{"formula": "1 ML H(fcc)/Ru(0001)", "case": "N atom (in a molecule with no bond to the surface; bonded to 2 N) of intact adsorbed benzotriazole, coverage = 0.99/nm2", "xc": "r²SCAN ΔSCF on r²SCAN+rVV10 geometries", "remark": "not checked against measurements; a charge-transfer final state, so the main line may lie higher", "core-level N 1s binding-energy shift (relative to N bonded to 2 N in gaseous benzotriazole, after adding the adsorbate-free surface's work function) [eV]": -1.53, "final-state (screening) part of the N 1s shift (relative to N bonded to 2 N in gaseous benzotriazole, after adding the adsorbate-free surface's work function) [eV]": -1.96}
{"formula": "gas-phase reaction CoCp2 + Si(OH)3(Si(OH)3) → Co(Si(OH)3)Cp + Si(OH)3(cyclo[CHCHCHCHCH])", "case": "second reactant: a molecular model of an oxygen vacancy, which is an Si-Si bond; surface modeled: silica", "xc": "r²SCAN-D4//ωB97X-D3(BJ)", "remark": "not checked against measurements; a ground state's spin is unsure", "enthalpy of reaction at 298 K [kJ/mol]": 150.6}
{"formula": "zinc on the hafnium site near the interface of a-HfO2 on a-InGa3Zn2O8", "case": "a-HfO2 side of interface 2, 1.3 Å in, bonded to 6 O, EF = E_VBM of amorphous InGa3Zn2O8, against elemental hcp Zn and hcp Hf", "xc": "r²SCAN", "remark": "one site in one model; not checked against measurements", "defect formation energy E_f for q = 0 [eV]": 9.63, "defect formation energy E_f for q = -1 [eV]": 10.06}
{"formula": "monoclinic ZrO2", "sg": "P21/c", "case": "Sr on Zr's site next to a vacancy of O, charge +1, spin 1/2, on the O site with 3 Zr at a mean 2.09 Å, about C1 symmetry, nucleus: O with 3 Zr at 2.17 to 2.34 Å and 1 O at 2.24 Å, with the most spin", "xc": "DD-PBE0 on HSE06 geometries", "remark": "this charge is never the stable one", "a_iso(¹⁷O) [MHz]": -39.0, "¹⁷O anisotropic hfi parameter (A∥ − a)/2 [MHz]": -110, "¹⁷O quadrupole coupling constant [MHz]": -12.7, "integrated spin magnetization in the atom's Voronoi volume [electrons]": 0.721}
{"formula": "amorphous In-Ga oxide (In:Ga = 2:1)", "case": "11 O atoms (those within 4 Å of the defect) at interstitial H (charge -1; as H on metal; nearest metals Ga at 1.5 Å, In at 2.5 Å, Ga at 2.6 Å, Ga at 3.1 Å and In at 3.4 Å)", "xc": "r²SCAN", "remark": "not checked against measurements; a learned potential made the glass; usually not the lowest form at this charge; includes a lasting rearrangement of the glass; without the cell's charged background, about 0.2 eV higher per unit of positive charge", "average initial-state O 1s core-level binding energy shift relative to the same atoms in the defect-free structure [eV]": 0.07}
{"formula": "amorphous oxide of In and Zn in the atomic ratio 1:5", "case": "O atom (bonded to 4 Zn; 3.33 Å from the defect) (the lower in coupling of 2 such) at an O vacancy (charge 0; the missing O was bonded to 1 In and 3 Zn; nearest metals Zn at 1.7 Å, Zn at 1.7 Å, Zn at 1.7 Å, In at 2.5 Å and In at 3.4 Å)", "xc": "HSE06 on r²SCAN geometries", "remark": "such values missed their lab check; a learned potential made the glass", "NQCC C_Q for ¹⁷O [MHz]": 1.05}
{"formula": "Th diffusion along the coincidence interface of Ir(111) with Si-terminated 3C-SiC(111)", "case": "matched at 4:3 surface cells, rotated by 30°, SiC strained by 1.9% and 1.9%", "xc": "r²SCAN", "remark": "this method missed its lab check; an idealized interface", "ΔE_seg (reference: most stable solute site in bulk Ir, negative = segregation favored) [eV]": -1.76}
{"formula": "zincblende boron nitride", "case": "S–H complex (S_N–H_i), charge +1, spin 1/2, about Cs symmetry, nucleus: S with 4 B at 1.72 to 1.80 Å, part of the defect, 1.72 Å from the atom with the most spin", "xc": "DD-PBE0 on HSE06 geometries", "remark": "this charge is never the stable one; the isotropic part lacks core polarization", "³³S Fermi contact hyperfine coupling [MHz]": -14.6, "³³S anisotropic hf interaction constant b (A_parallel = a_iso + 2b) [MHz]": -1.23}
{"formula": "bare Rh(111) surface", "case": "ordered monolayer of the sulfonic acid C6H6O3S (R-SO3H → RSO3* + ½ H2, R = phenyl), 4.6 × 10¹⁴ molecules/cm², 2 per cell", "xc": "rev-vdW-DF2", "remark": "this kind of calculation missed its lab check; such tilts were far too large", "mean tilt angle θ of the tails relative to the surface normal [°]": 1}
{"formula": "H-terminated diamond(100)-(2×1) with one H per dimer atom", "case": "etch step (*C)2(*CH)CH + Br(g) → (*C)2(*CH)C• + HBr(g) (Br• taking H), surface unit cell of 1.01 nm²", "xc": "r²SCAN+rVV10", "remark": "without the halogen atom's spin-orbit coupling", "zero-point energy correction to the reaction energy, from separated reactants to separated products [eV]": -0.18}
{"formula": "near-interface C_O with added F in a-SiO2/a-InGaZnO4 (model 2)", "case": "a-InGaZnO4 side of interface 1, d = 6.6 Å", "xc": "HISS", "remark": "one site in one model; shallow levels aren't counted; includes a wider rearrangement of the stack", "stable charge state at the a-InGaZnO4 VBM [e]": 5, "defect charge state with the Fermi level at the conduction band edge of amorphous InGaZnO4 [e]": 3}
{"formula": "wurtzite-phase Al0.67Sc0.33N(0001) layer between two molybdenum (110) contacts held at the same potential", "case": "8 cation planes thick, ordered alloy with zigzag chains of the rarer cation, bcc Mo strained to fit the film, abrupt single-domain model, polarized from bottom to top, with one N vacancy in the outermost layer at the bottom interface, one per 83 Å², neutral cell", "xc": "r²SCAN+rVV10", "remark": "not checked against measurements", "nearest Sc-to-vacancy distance (relaxed) [Å]": 1.99, "nearest N-to-vacancy distance (relaxed) [Å]": 2.92, "nearest Mo-to-vacancy distance (relaxed) [Å]": 1.98, "nearest Al-to-vacancy distance (relaxed) [Å]": 1.84}
{"formula": "the aqueous cleavage of the Si-B bond of Si(OH)3-BH3⁻ (a cluster model of boron-doped silicon) by F⁻", "case": "3 further explicit waters, etchant at 1 mol/L, dissociative path", "xc": "ωB97M-V/SMD//B3LYP-D4", "remark": "this method missed its lab check; continuum solvation is poor at so high a charge", "gas-phase electronic contribution to the activation free energy at 25 °C [kJ/mol]": 310.0, "solvation contribution to the Gibbs free energy of activation (implicit solvent, 25 °C) [kJ/mol]": -226.9, "ΔZPE term of the free-energy barrier ΔG‡ at 25 °C [kJ/mol]": 8.5, "ΔH_therm contribution to ΔG‡(25 °C) [kJ/mol]": -7.4, "−TΔ‡S (25 °C) [kJ/mol]": 69.2}
{"formula": "reaction Ni(tmeda)Cl2* → Ni(tmeda)Cl* + Cl* on Ni/Si-terminated NiSi(111) precovered with 2.6 H per nm²", "case": "1.54 nm² cell, tmeda: tetramethylethylenediamine", "xc": "rev-vdW-DF2", "Ni-Cl bond length in the transition state (breaking bond) [Å]": 3.23, "ν_imag of the transition state (magnitude, slab frozen) [1/cm]": 43, "q_ads(TS), net Bader charge [e]": -0.61, "change in forward activation energy on including zero-point energy [eV]": 0.00}
{"formula": "diamond-cubic Ge", "sg": "Fd-3m", "case": "B on Ge's site next to Bi on Ge's site, at the measured lattice, charge 0, C3v symmetry, local vibrational mode: the 2nd highest of 2", "xc": "PBEsol", "harmonic mode frequency ω (64-site supercell, Brillouin zone sampled at one point) [1/cm]": 473}
{"formula": "otherwise H-covered Si(110)", "case": "band of the bend of SiH bonded to Ge and two Si (2 modes per cell) at the reacting site after the step AsH3(g) → AsH2* + H* (at two bonded surface atoms (bare Ge and bare Ge)), 1.3 nm² cell", "xc": "PBEsol", "remark": "the product may have lower forms", "intensity-weighted band centre (harmonic) [1/cm]": 591}